We ran vdW-DF2 on MgSe2Te2Zn3 [P3m1] and found that its V/N is 29.8 Å³/atom. We ran PET-OMat-S+D3(BJ) (machine-learned potential) on SrMg2TeO6 [R-3] and found that its V/N is 12.8 Å³/atom. When IrNbNiPt [Pmmm] is calculated with r2SCAN+rVV10, the V/N is 14.2 Å³/atom. When ordered BaS0.2Se0.8 [Immm] (uniaxial strain ε = +2.4% along [010]) is calculated with optPBE-vdW, the V/N is 36.9 Å³/atom.